{"formula": "Ni5Pt4Fe2Mn", "sg": "#25", "case": "-2% isotropic strain within the (100) plane", "xc": "DFT (LDA)", "magnetization M [μB per atom]": 1.12}
{"formula": "AlCrBa2O5", "sg": "#74", "xc": "PBE+U", "magnetization M [μB per atom]": 0.00}